Simulation summary

When C incorporated into Al<sub>13</sub>Ga<sub>23</sub>N<sub>36</sub> is calculated with HSE06 momentum matrix elements and transition energies, the radiative capture coefficient for electrons is 0.527 10⁻¹³ cm³/s.

When SrMo2N3 (P-6m2) is calculated with r2SCAN+rVV10, the V/N is 11.4 Å³/atom.

We ran PBEsol on H/N co-terminated diamond (111) (66.7% H, 33.3% N, ε = −0.5%) and found that its ΔE of the grafting reaction is 0.185 eV per site.

When K2Li3YO4 (P-1) is calculated with r2SCAN+rVV10, the net spin moment is 0.00 Bohr magnetons per atom.

We ran r2SCAN on Be1 O7 Si2 Sr2 (P-42<sub>1</sub>m) and found that its net spin moment is 0.00 Bohr magnetons per atom.

We ran r2SCAN+rVV10 on A15 Ti<sub>3</sub>Hg and found that its net spin moment is 0.00 Bohr magnetons per atom.

We ran r2SCAN on Si: silicon with 4 O added and 1 Si removed, structure 87968f and found that its relative energy (starting structure = 0) is -1.83 eV.

When C2 Cd1 Na2 O6 (R-3) is calculated with HSE06, the computed smallest direct band-gap energy E<sub>g</sub>,dir is 5.79 eV.

When the Ba1 Ca1 Pd1(001) surface (P4/nmm) is calculated with r2SCAN, the surface energy per unit area is 0.33 J/m2.

We ran r2SCAN on Ga1 Hg1 In1 S4 (I-4) and found that its mass per unit volume is 4.90 g/cc, its E<sub>hull</sub> (compound itself excluded from the hull) is 18 meV/atom and its cohesion energy is 3.15 eV per atom.

We ran r2SCAN+rVV10 on ordered CsI<sub>0.5</sub>Br<sub>0.5</sub> (P4/mmm) and found that its formation energy from the elements is -1.92 eV per atom.

We ran PBEsol interface lineup with HSE06 oxide band edges on TiC/1.2 nm HfO<sub>2</sub>/0.4 nm SiO<sub>2</sub> (O plane: 3 C, contact plane: 2 Hf + 2 Ta) and found that its effective work function is 4.53 eV.

In the lab, Hg1 O4 S1 (Pmn21) shows a density of 6.47 g/cm³. When Hg1 O4 S1 (Pmn2<sub>1</sub>) is calculated with r2SCAN+rVV10, the mass per unit volume is 6.53 g/cc, the E<sub>hull</sub> (compound itself excluded from the hull) is -80 meV/atom and the cohesion energy is 3.73 eV per atom.

We ran HSE06+D3 on Ag1 Al2 Cu1 Te4 (I-42m) and found that its V/N is 27.7 Å³/atom.

We ran HSE06 on N4 Si2 Ti1 (P-3m1) and found that its computed bandgap is 1.59 eV.

We ran r2SCAN on Nd3Lu4Mg13 (P4mm) and found that its formation energy from the elements is -0.08 eV per atom.